First-principles data

monoclinic HfO2, boron interstitial, overall spin moment 1 μB when the defect charge is +2, 0 μB when it is +1, metastable arrangement when it is +2 by HISS (remark: one charge is never the lowest (negative U)) → mass-weighted displacement ΔQ between the charge states (+2/+1) 2.72 amu^½ Å, largest displacement of an atom between the charge states (+2/+1) 0.17 Å
O vacancy near the interface of monoclinic-phase HfO2(001) on an amorphous SiO2 layer, 0.2 Å into the monoclinic HfO2 from interface 1, at a site bonded to 2 Hf + 1 Si by DFT-HSE06 (remark: one site in one model; the defect moves or rebonds away from this site; this method missed its lab check; includes rebonding) → mass-weighted displacement ΔQ between the charge states (+2/0) 23.9 amu^½ Å
wurtzite GaN [P63mc], Ir on Ga's site, net spin 2 μB at charge 0 and 3 μB at charge -1 by DFT-HSE06 → mass-weighted displacement ΔQ between the charge states (0/-1) 2.50 amu^½ Å, largest displacement of an atom between the charge states (0/-1) 0.23 Å
cubic In2O3, sulfur-for-oxygen substitution, M_tot = 0 μ_B at q = +2, M_tot = 1 μ_B at q = +1 by HISS (remark: one charge is never the lowest (negative U)) → mass-weighted displacement ΔQ between the charge states (+2/+1) 5.01 amu^½ Å, largest displacement of an atom between the charge states (+2/+1) 0.46 Å
zinc-blende SiGe [F-43m], interstitial B, an ordered alloy, net spin 1 μB at charge 0 and 0 μB at charge -1, in a metastable form at charge -1 by HISS (remark: one charge is never the lowest (negative U)) → mass-weighted displacement ΔQ between the charge states (0/-1) 3.98 amu^½ Å, largest displacement of an atom between the charge states (0/-1) 0.44 Å
β-Si3N4, complex formed by antisite silicon on the nitrogen sublattice and a nitrogen-site vacancy, N sites: CN = 3 to Si, d_avg = 1.74 Å, and CN = 3 to Si, d_avg = 1.74 Å, M = 1 μB (q = -1), 0 μB (q = -2) by DFT-HSE06 (remark: one charge is never the lowest (negative U)) → mass-weighted displacement ΔQ between the charge states (-1/-2) 1.82 amu^½ Å, largest displacement of an atom between the charge states (-1/-2) 0.18 Å
InGaZnO4 [P2/m], N on O's site next to a vacancy of O, with its cations ordered, on the O site with 2 Ga + 2 Zn neighbours at a mean 2.03 Å and the O site with 3 In + 1 Zn neighbours at a mean 2.12 Å, net spin 1 μB at charge +2 and 0 μB at charge +1, in a metastable form at charge +1 by DFT-r2SCAN (remark: the pair isn't bound at some charges) → mass-weighted displacement ΔQ between the charge states (+2/+1) 3.87 amu^½ Å, largest displacement of an atom between the charge states (+2/+1) 0.25 Å
α-quartz SiO2 [P3221], B on Si's site, net spin 1 μB at charge 0 and 0 μB at charge -1 by DFT-r2SCAN → mass-weighted displacement ΔQ between the charge states (0/-1) 4.25 amu^½ Å, largest displacement of an atom between the charge states (0/-1) 0.62 Å
m-ZrO2, sulfur-for-oxygen substitution, O site, CN = 3 (Zr), d_avg = 2.09 Å, M = 0 μB (q = 0), 1 μB (q = -1) by DD-r2SCAN → mass-weighted displacement ΔQ between the charge states (0/-1) 1.78 amu^½ Å, largest displacement of an atom between the charge states (0/-1) 0.18 Å
4H-SiC [P63mc], vacancy of Si, on the quasi-cubic site of Si, net spin 3 μB at charge -1 and 2 μB at charge -2, in a metastable form at charge -1 by DD-r2SCAN → mass-weighted displacement ΔQ between the charge states (-1/-2) 0.75 amu^½ Å, largest displacement of an atom between the charge states (-1/-2) 0.05 Å
diamond cubic Si, complex formed by substitutional platinum and substitutional tin, M_tot = 0 μ_B at q = +2, M_tot = 1 μ_B at q = +1 by DD-r2SCAN → mass-weighted displacement ΔQ between the charge states (+2/+1) 2.37 amu^½ Å, largest displacement of an atom between the charge states (+2/+1) 0.12 Å
ZrHfO4 [Pc], gallium-for-hafnium substitution, overall spin moment 2 μB when the defect charge is +1, 1 μB when it is 0, metastable arrangement when it is 0 by DFT-HSE06 (remark: the same atoms are lower as another defect) → mass-weighted displacement ΔQ between the charge states (+1/0) 3.36 amu^½ Å, largest displacement of an atom between the charge states (+1/0) 0.24 Å
α-Al2O3 [R-3c], cobalt interstitial, M_tot = 3 μ_B at q = +2, M_tot = 2 μ_B at q = +1 by DFT-HSE06 → mass-weighted displacement ΔQ between the charge states (+2/+1) 1.10 amu^½ Å, largest displacement of an atom between the charge states (+2/+1) 0.08 Å
interstitial-type O defect near the boundary of non-crystalline HfO2 on non-crystalline In3GaZn2O8, 1.8 Å into the amorphous In3GaZn2O8 from interface 1, bonded to 1 Hf + 1 In + 1 O at charge +2, bonded to 2 Hf + 1 Zn at charge -2 by DFT-HSE06 (remark: one site in one model; one charge is only metastable; the glass itself may hold the carrier; its depth differs with its charge; this method missed its lab check; includes rebonding) → mass-weighted displacement ΔQ between the charge states (+2/+1) 13.4 amu^½ Å
zinc-blende GaP [F-43m], Au on Ga's site, net spin 3 μB at charge +1 and 2 μB at charge 0 by HISS (remark: the spin is unsure) → mass-weighted displacement ΔQ between the charge states (+1/0) 2.51 amu^½ Å, largest displacement of an atom between the charge states (+1/0) 0.12 Å
interstitial-type O defect near the boundary of non-crystalline HfO2 on non-crystalline InGaZn4O7, 1.9 Å deep in the a-HfO2 layer measured from interface 1, with bonds to 2 Hf and 1 O when charged +2, and to 4 Hf when charged -2 by DFT-HSE06 (remark: one site in one model; the glass itself may hold the carrier; this method missed its lab check; includes rebonding) → mass-weighted displacement ΔQ between the charge states (0/-2) 19.3 amu^½ Å